First-principles data

amorphous InGaO_x (In/Ga = 1/1), In atom (neighbours O at 2.04, 2.12, 2.16, 2.21 and 2.23 Å; nearest metal Ga at 2.97 Å; 4.86 Å from the defect) at an O vacancy (charge +1; the missing O was bonded to 2 In and 1 Ga; nearest metals Ga at 1.7 Å, In at 1.9 Å, In at 2.7 Å, Ga at 3.1 Å and Ga at 3.2 Å)
functional: HSE06 on r2SCAN geometries
remark: a learned potential made the glass; this form is never the stable one in HSE06
N_s↑ − N_s↓ in the atom's PAW sphere: 0.002 electrons
p spin population ρ_p inside the atom's PAW sphere: 0.002 electrons
n_d↑ − n_d↓ in the atom's PAW sphere: 0.001 electrons

asymmetric Σ9 (111)/(-1-15) grain boundary with tilt axis [1-10] in face-centered cubic iridium
functional: r²SCAN
largest interstitial void radius, measured to the nearest nucleus: 2.07 Å

oxygen solute at the Σ11[1-10](113) symmetrical tilt grain boundary in face-centered cubic copper, one segregated atom for every 0.85 nm² of boundary
functional: r²SCAN
remark: only its sign was checked against measurements
Rice-Wang strengthening energy per solute atom (positive = strengthening, negative = embrittling), solute in its most stable site on either fracture surface: -1.25 eV
solute-induced change in work of separation, with the solute at its most stable site on either fracture surface: -0.24 J m⁻²

bare W(110), reaction HfCl4 → HfCl3* + Cl* at a full inhibitor layer of ethanethiol (bound by EtSH → C2H5S* + ½ H2; 6.1 per nm²), 1.48 nm² cell
functional: r2SCAN+rVV10
remark: an unconfirmed saddle; other bonds change too; the inhibitors move aside, over an unknown barrier
net Bader charge of the reacting W atom at the TS: 0.27 e
net Bader charge of the reacting Hf atom at the TS: 2.34 e
net Bader charge of the reacting Cl atom at the TS: -0.70 e

H at an O vacancy site in amorphous Ga Zn oxide with Ga and Zn in the atomic ratio 2:1
functional: r²SCAN
remark: a learned potential made the glass; not checked against measurements; the RPA puts such levels lower in energy; some of its traps are shallow in r2SCAN, and may ionise in a larger cell
σ of ε(+1/-1) over sites: 0.26 eV
site-to-site variation (standard deviation) of the +1/-1 level, after any energetically favourable hop at each charge: 0.24 eV

P substituting for one Mo atom at a depth of 3.1 Å in Si-terminated tetragonal MoSi₂(112)
functional: RPBE on rescaled rev-vdW-DF2 geometries
remark: the same calculation in rev-vdW-DF2 missed its lab check on pure metals; metastable, as a structure with a displaced host atom lies lower
reaction energy of P-for-Mo substitution by PH₃ gas, with 3/2 H₂(g) and solid Mo as by-products: 3.90 eV
ΔE_seg (this site minus the equivalent site at 5.0 Å depth): -0.73 eV

dissociation of SeO₂F into SeOF and O in the gas phase
functional: r2SCAN-D4//ωB97X-D3(BJ)
remark: not checked against measurements
bond strength (BDE, 0 K): 2.72 eV

chlorinated α-Al₂O₃(0001) surface with 5.1 terminal Cl/nm² and 5.1 bridging OH/nm², etch step *AlCl + *O + HF(g) + H2O(g) → *AlCl-F + *O-H + H2O(g) (HF splitting its H-F bond over AlCl and O, with H2O as the proton's relay), 1.37 nm² supercell
functional: r2SCAN+rVV10
remark: not checked against measurements; a barrierless path may exist; a higher saddle may lie on the way; the saddle covers only a later part of the step
kinetic barrier from the starting point of the reaction pathway: 0.62 eV
barrier height relative to the separated reactants: -1.16 eV
overall activation energy (maximum energy rise from any state to any later state, desorption included): 1.15 eV

single gas-phase pair of neutral C and Sn atoms, projectile: Sn, target: C at rest, energy: lab frame, scattering: classical, potential: repulsive part, state: lowest found
functional: scalar-relativistic r2SCAN
remark: not checked against measurements
nuclear stopping power per unit atomic number density at 1088 eV: 494 eV Å²
nuclear stopping power per unit atomic number density at 3265 eV: 851 eV Å²
nuclear stopping power per unit atomic number density at 10883 eV: 1380 eV Å²
nuclear stopping power per unit atomic number density at 32650 eV: 1800 eV Å²

elementary step MoO(NH₂)Cl₄* → MoO(NH)Cl₄* + H* on β-Mo₂N(001) (Mo/N termination)
functional: r2SCAN+rVV10//rev-vdW-DF2
remark: this method puts whole depositions too far uphill; may include the slab's own magnetism
reaction energy with each species adsorbed separately: 0.44 eV

La₂Zn₅Pb (Cmcm, orthorhombic), relaxed using the r2SCAN functional, a the shortest axis and b the longest
functional: r²SCAN
areal ballistic conductance for transport normal to the (111) plane: 0.350 ×10¹⁵ S/m²

amorphous In-Ga-Zn oxide (In:Ga:Zn = 2:1:1), O atom (bonded to 2 In and 1 Ga; 2.92 Å from the defect) at interstitial H (charge -1; as a hydroxyl; nearest metals Zn at 2.5 Å, Ga at 2.8 Å, In at 2.8 Å, In at 3.0 Å and In at 3.0 Å)
functional: r²SCAN
remark: not checked against measurements; a learned potential made the glass; it may ionize in a larger cell; metals trap two of the electrons, and in HSE06 such forms are almost never as stable as charge +1; without the cell's charged background, about 0.2 eV higher per unit of positive charge; with the core hole its sign may differ
initial-state O 1s binding energy relative to the average for oxygen in the defect-free film: -0.58 eV
O 1s binding energy shift in the initial-state approximation, relative to the same atom without the defect: -0.05 eV

reduced-density amorphous InGaZnO₄ (ρ = 5.24 g cm⁻³), In atom (bonded to 5 O at 2.00 to 2.65 Å), non-defective cell, melt-quench realization 8
functional: HSE06 on r2SCAN geometries
remark: such values missed their lab check, which had only other elements; a learned potential made the glass
C_Q(¹¹⁵In): -366 MHz

gas-phase electron-impact dissociative ionization e + RhCl(PF₃)₂ → RhCl(PF₃)⁺ + PF₃ + 2e
functional: r2SCAN-D4//ωB97X-D3(BJ)
remark: not checked against measurements
minimum energy thermochemically required for the reaction at 0 K: 10.90 eV

outward diffusion of O at the Ru/Si-terminated CsCl-type RuSi(110) surface, 1.4 O atoms/nm², from the lowest-energy site at a depth of 2.15–4.3 Å to the lowest-energy site within 2.15 Å below the surface
functional: RPBE + harmonic transition-state theory on rescaled rev-vdW-DF2 geometries and vibrations
remark: not checked against measurements
log10 of the rate coefficient in 1/s at 200 °C: 8.8
log10 of the rate coefficient in 1/s at 300 °C: 9.5
log10 of the rate coefficient in 1/s at 400 °C: 10.1

sinoite (Si₂N₂O), complex formed by an interstitial hydrogen atom and silicon-site aluminum (Hᵢ–Al_Si), charge +1, spin 1/2, about C1 symmetry, nucleus: Si with 1 O at 1.61 Å and 3 N at 1.70 to 1.77 Å, 1.77 Å from the atom with the most spin
functional: DD-PBE0 on HSE06 geometries
remark: the isotropic part lacks core polarization
²⁹Si a_iso: 27.7 MHz
²⁹Si dipolar hyperfine coupling T (A∥ = a_iso + 2T): 0.37 MHz

amorphous In-Ga-Zn-O (In:Ga:Zn = 2:1:2), Zn atom (bonded to 4 O; 3.27 Å from the defect) at interstitial H (charge -1; as H on metal; nearest metals Zn at 1.6 Å, Zn at 1.7 Å, Ga at 2.8 Å, Zn at 3.3 Å and Ga at 3.3 Å)
functional: LAK on r2SCAN geometries
remark: such values missed their lab check; a learned potential made the glass; usually not the lowest form at this charge
electric quadrupole interaction constant C_Q(⁶⁷Zn): 26.0 MHz

a-SiO₂ with OH coverage of 4.1 nm⁻², N atom (in C5H15N2Si; bonded to 2 C and Si) of the adsorbed product of the step O-H* + SiMe2(NMe2)2 → O-SiMe(NMe2)2* + CH4, at a coverage of 0.69/nm²
functional: r2SCAN on r2SCAN+rVV10 geometries
remark: one small patch, and a learned potential made the glass; the surface is metastable, as it has a lower form; the product may have lower forms
net Bader charge of the nitrogen atom in the ground state: -1.59 e
net Bader charge of the core-ionized nitrogen atom, core-hole charge included: -1.34 e
screening electrons gained by the adsorbate with the core hole (Bader count, which overstates charge transfer): 0.08

polar orthorhombic (Pca21) Hf0.5Zr0.5O2 with La on 6.25% of the cation sites and compensating vacancies on 1.56% of the O sites, (111) film at -2% biaxial strain, one quasi-random Hf15Zr15La2O63 cell
functional: r2SCAN+rVV10
cell volume normalized per cation site: 33.49 Å³
mean displacement of the anions along the polar axis from the cubic fluorite positions: 0.282 Å
average in-plane stress (positive = tensile, negative = compressive): -7.5 GPa

the reaction H2* → 2 H* on Al/Ni-terminated NiAl(110) precovered with 7.5 Cl per nm², 0.94 nm² cell
functional: rev-vdW-DF2
remark: not checked against measurements
reaction energy with each species adsorbed separately: -0.45 eV

the reaction cyclo[C(CH2CH3)(SiI2)CHCHCHCH]* → (EtCp)* + SiI2* on Si-terminated IrSi(011) (axes b < a < c)
functional: rev-vdW-DF2
remark: a lower path, on which other bonds change too, may exist
TS C···Si distance (bond cleavage): 2.77 Å
abs(ν_imag) at the TS, rigid slab: 137 cm-1
net QTAIM charge on the adsorbate in the transition state: -0.72 e
ΔZPE‡ (forward): -0.07 eV

Si(100) (2×1) reconstructed surface with every dimer atom capped by one H, reaction PCl3 → PCl2* + Cl*, 1.18 nm² supercell, gas pressure 10 Pa
functional: transition-state theory on optB88-vdW//r2SCAN+rVV10
remark: r2SCAN+rVV10 missed its lab check on sticking probabilities; with estimated vibrations
log10 of net reaction events per site per second at 150 °C, disregarding competing reactions: -14.0
log10 of net reaction events per site per second at 250 °C, disregarding competing reactions: -11.4
log10 of net reaction events per site per second at 350 °C, disregarding competing reactions: -9.5
log10 of net reaction events per site per second at 450 °C, disregarding competing reactions: -8.2

cation-codoped polar orthorhombic HfO₂ containing Sc (12.5% of cation sites) and Ta (12.5% of cation sites), zero stress, single Hf₂₄Sc₄Ta₄O₆₄ SQS, single domain, axis 1 ∥ long axis, axis 3 ∥ P (fluorite reference)
functional: DFT-LDA
remark: not checked against measurements
piezoelectric coefficient e33: -1.45 C m⁻²
piezoelectric coefficient e31: -1.46 C m⁻²
piezoelectric coefficient e32: -1.42 C m⁻²
piezoelectric coefficient e15: -0.22 C m⁻²
piezoelectric coefficient e24: 0.70 C m⁻²

reaction TiBr* → Ti* + Br* on Si-terminated C54-TiSi2(111) precovered with 8.8 Si per nm², 1.36 nm² surface supercell
functional: r2SCAN+rVV10//rev-vdW-DF2
remark: the same calculation in rev-vdW-DF2 missed its lab check on clean surfaces' barriers
barrier height from the adsorbed reactant to the transition state: 1.03 eV
activation energy of the reverse reaction from the separately adsorbed products: 0.23 eV
change in transition-state energy from the clean surface, with both energies relative to the gas: -0.09 eV

TiN(100) (clean surface), HfI4 adsorbed, 1.16 nm² surface unit cell
functional: rev-vdW-DF2//r2SCAN+rVV10
remark: not checked against measurements
energy of molecular adsorption, with negative values meaning bound: -3.45 eV

AlCl3 adsorbed on graphite(0001), undissociated, 0.77 molecules/nm²
functional: RPA@PBEsol//r2SCAN+rVV10
remark: not checked against measurements; counts from the monomer, though the vapour can be largely dimers
E_ad (negative values indicate attraction to the surface): -0.46 eV

H₂S adsorbed on hydroxylated monoclinic HfO₂(-111), with 2.3 terminal OH, 2.3 bridging OH and 2.3 H₂O per nm², undissociated, 0.76 molecules/nm²
functional: r2SCAN+rVV10
remark: at best metastable, as a reacted form is lower in r2SCAN+rVV10
net QTAIM charge of the adsorbate: 0.06 e
adsorption-induced change in vacuum level, ΔE_vac: -0.28 eV

single H2O inserted into amorphous In-Ga-Zn oxide (1:2:1 cation ratio) as an intact molecule or an OH pair, at a site beside a void where it rests at charge 0 as two hydroxyls, with O bonded to Zn at 2.02 Å, Ga at 2.05 Å, Ga at 2.05 Å, and O bonded to Zn at 2.03 Å, In at 2.12 Å
functional: HSE06 (relaxed in HSE06)
remark: a learned potential made the glass; not checked against measurements, and a related check on crystals missed; one site in one model
dissociation energy ΔE_diss (intact molecule → two hydroxyls): -0.49 eV

VO₃ (C2/m, monoclinic)
functional: RPBE//rev-vdW-DF2
remark: not checked against measurements; has imaginary modes; open d shells are described poorly without a U
harmonic-phonon reaction enthalpy for formation from solid V and O₂ gas (298 K, 1 bar): -1.838 eV atom⁻¹

wurtzite ZnO (P63mc), interstitial N, charge +2, spin 1/2, about Cs symmetry, nucleus: N with 2 O at 1.33 to 1.36 Å and 1 Zn at 1.97 Å, part of the defect and with the most spin
functional: r2SCAN on HSE06 geometries
remark: this charge is never the stable one
C_Q(¹⁴N): 5.10 MHz
spin-up minus spin-down electron count in the atom's Voronoi cell: 0.644 electrons

w-InN, interstitial aluminum atom (Alᵢ)
functional: r²SCAN
r_min(Al–N), charge state q = +3: 1.87 Å

Mo (Im-3m, cubic), (833) surface plane, unreconstructed (211) vicinal
functional: LDA on rescaled PBEsol geometries
remark: not checked against measurements
workfunction: 4.3 eV
experiment: Mo (Im-3m): work function = 4.36 eV